RPBE gives the (11-20) surface plane of Ag1 Cu1 La2 Si2 [P-6m2] (6.4 Å slab) a D(E) averaged from about 0.2 eV below to about 0.2 eV above EF of 0.788 states/eV per atom.
LDA gives a two-dimensional (2D) nanosheet of Hf1 O3 Sn1 [R-3] (2L) an ionization potential (IP) of 5.22 eV.
PBE+D3(BJ) gives WV2MoO10 [P-4] a net magnetization of 0.14 μB per atom.
RPBE gives a (010) film of CdHgZnTe3 (about 9 Å thick ({100} on the underlying tetragonal axes), with Se for the outermost Te) an electron affinity (EA) of 4.40 eV.
HSE06@PBE predicts that a two-dimensional (2D) nanosheet of ordered W0.5Mo0.5S2 [Cm] (2L) (remark: doubtful) has an ionization potential (IP) of 5.56 eV.
PET-OMat-S (machine-learned potential) predicts that substitutional Sb on the Mo site (site 2 of 4) in ordered MoS0.25Te1.75 [P3m1] (substituted fraction x = 1/12) (remark: doubtful: it includes the strain energy of another functional's geometry) has an energy of substitution of 2.73 eV.
PBEsol gives Co1 Hf1 Ni1 Si2 [I-4m2] a D(E) averaged from about 0.2 eV below to about 0.2 eV above EF of 0.705 states/eV per atom, a near-EF spin polarization of 5.35 % and a largest on-site spin moment of 0.253 Bohr magnetons.
PET-OMAD-S (machine-learned potential) predicts that substitutional As on the Si site (site 3 of 3) in ordered Ge0.625Si0.375 [P1] (substituted fraction x = 1/12) has an energy of substitution of 0.40 eV.
PBE predicts that AuGa2 [Fm-3m] has a D(E) averaged from about 0.2 eV below to about 0.2 eV above EF of 0.325 states/eV per atom and an average Fermi velocity of 11.32 10⁵ m/s.
PBE gives a two-dimensional (2D) nanosheet of ordered Al0.5Ga0.5Te0.5Se0.5 (remark: doubtful: the cell and its end members may not have kept one structure) an alloy formation energy referenced to the corresponding Al2TeSe and Ga2TeSe sheets of -6.069 meV atom⁻¹.
LDA gives In3GaSe4 [P3m1] a theoretical energy of the lowest unoccupied state relative to the highest occupied state of 0.114 eV.
PW91 predicts that the (110) surface plane of Li2 Mg1 Tl1 [Fm-3m] (7.1 Å slab) has a D(E) averaged from about 0.2 eV below to about 0.2 eV above EF of 0.361 states/eV per atom.
PBEsol gives Co1 P1 W1 [Pnma] a cell length a of 5.730 Å, a unit-cell parameter b of 3.711 Å, a c of 6.677 Å, a ρ of 12.80 g/cm^3, an average nearest-neighbor distance of 2.233 Å and a shortest interatomic contact of 2.165 Å.
PBE predicts that substitutional F on the O site (2-fold site) in tetragonal perovskite lead titanate (substituted fraction x = 1/18) has a theoretical maximum bandgap in the neighbourhood of the Fermi energy of 2.174 eV and a theoretical energy of the lowest unoccupied state relative to the highest occupied state of 0.000 eV.
LDA predicts that C6 Ta5 Zr1 [P-3m1] has a D(E) averaged from about 0.4 eV below to about 0.4 eV above EF of 0.295 states/eV per atom.
PBEsol gives ScBi2AlO6 [R3] a cell length a of 5.539 Å and a c of 13.81 Å.
PBEsol predicts that IrRu2Fe6Ni3 [Cmmm] has a largest on-site spin moment of 2.282 Bohr magnetons.
PBEsol predicts that the (100) surface of Ga2Al3P2As3 [Imm2] (4.0 Å film) has a theoretical band gap Eg of 1.74 eV.
PBE gives the (11-20) surface plane of Cd1 Hg2 S3 [P3m1] (4.2 Å slab) a theoretical smallest valence-to-conduction band gap at the same k-point of 1.487 eV.
PBE predicts that the (10-11) surface plane of Ag3 Li1 [P63/mmc] (10.1 Å slab) has a DOS at EF of 0.265 states/eV per atom.
PBE predicts that substitutional Mn on the Li site in Ga4 Li1 Ru1 [P4/mmm] (substituted fraction x = 1/4) has a cell length a of 4.392 Å, a c of 5.383 Å, an average distance from the dopant site to its 10 nearest neighbors of 2.595 Å and a relative change in mean atomic volume of -1.039 %.
PBE predicts that the (010) surface plane of ordered Sn0.5Si0.5O2 [Cmmm] (6.5 Å slab) has an electron affinity (EA) of 5.93 eV.
PET-OMAD-S (machine-learned potential) predicts that a two-dimensional (2D) nanosheet of Al3 B1 N4 has a formation energy per atom of -0.83 eV per atom.
r2SCAN predicts that the (100) surface plane of As1 B3 Sb2 [Imm2] (7.2 Å slab) has an ionization potential (IP) of 5.12 eV.